We ran r²SCAN+rVV10 on the (110) surface of In7AlAs8 (space group F-43m) and found that its surface energy γ is 0.72 J m-2.
When the (20-1) surface of SrSn(PO4)2 (space group C2/c) is calculated with DFT (r2SCAN), the surface energy γ is 0.90 J m-2.
We ran r²SCAN+rVV10 on the (20-1) Tl2PbZrSe4 surface (space group C2/c) and found that its surface energy γ is 0.39 J m-2.
When the (10-1) surface of Zr5N6 (space group C2/m) is calculated with DFT (r2SCAN), the surface energy γ is 1.32 J m-2.
When the (11-20) K2PtC2 surface (space group P-3m1) is calculated with DFT (r2SCAN), the surface energy γ is 0.41 J m-2.
We ran DFT (r2SCAN) on the (321) Zr5Al3 surface (space group I4/mcm) and found that its surface energy γ is 1.83 J m-2.
We ran DFT (r2SCAN) on the (010) Ta3Mo surface (space group Immm) and found that its surface energy γ is 2.73 J m-2.
When the (10-10) surface of Sc2MgO (space group P63/mmc) is calculated with DFT (r2SCAN), the surface energy γ is 1.10 J m-2.
We ran DFT (r2SCAN) on the (211) Zr4CuAl surface (space group I422) and found that its surface energy γ is 1.78 J m-2.
We ran DFT (r2SCAN) on the (10-10) surface of Sr3Ga2O6 (space group R-3m) (remark: perhaps lowered by a distortion) and found that its surface energy γ is 1.00 J m-2.
When the (100) lead sesquioxide surface (space group P2_1/c) is calculated with DFT (r2SCAN), the surface energy γ is 0.41 J m-2.
When the (0001) Ca2Pd3 surface (space group R-3m) is calculated with r²SCAN+rVV10, the surface energy γ is 0.80 J m-2.
When the (113) Co3Pd8 surface (space group C2/m) is calculated with DFT (r2SCAN), the surface energy γ is 1.57 J m-2.
When the (30-2) Sc2Hf3Ge4 surface (space group P2_1/c) is calculated with DFT (r2SCAN), the surface energy γ is 1.67 J m-2.
We ran DFT (r2SCAN) on the (021) surface of Hf3ZrO (space group Cm) and found that its surface energy γ is 2.00 J m-2.
When the (100) surface of BiPtTe (space group P213) is calculated with r²SCAN+rVV10, the surface energy γ is 0.63 J m-2.
We ran r²SCAN+rVV10 on the (01-15) Sb8S3 surface (space group R-3m) and found that its surface energy γ is 0.50 J m-2.
We ran r²SCAN+rVV10 on the (100) LaCrSe3 surface (space group Pnma) and found that its surface energy γ is 0.88 J m-2.
We ran DFT (r2SCAN) on the (112) Mn2Pd9Sb surface (space group P4/mmm) and found that its surface energy γ is 1.46 J m-2.
When the (001) surface of S4N2 (space group P42nm) is calculated with DFT (r2SCAN), the surface energy γ is 0.07 J m-2.
We ran DFT (r2SCAN) on the (311) surface of Co7Ni2 (space group Cmcm) and found that its surface energy γ is 2.55 J m-2.
When the (010) orthorhombic lanthanum tantalate surface is calculated with DFT (r2SCAN), the surface energy γ is 0.80 J m-2.
We ran DFT (r2SCAN) on the (111) Ag2CdSiTeSe3 surface (space group Cm) and found that its surface energy γ is 0.29 J m-2.
We ran DFT (r2SCAN) on the (111) Sr2PtZn3 surface (space group Fmmm) and found that its surface energy γ is 0.64 J m-2.